Computed values

[r2SCAN on HSE06 geometries] beta-Si3N4 [#176], P(Si)-H(i), charge +1, spin 1/2, about C1 symmetry, nucleus: N with 1 P at 1.66 Å and 2 Si at 1.79 Å, 2.47 Å from the atom with the most spin (remark: this charge is never the stable one; in a test radical the isotropic part was over 25% off the all-electron value): isotropic ¹⁴N hyperfine coupling a = 5.03 MHz, axial ¹⁴N hyperfine coupling b (A∥ = a + 2b) = 2.27 MHz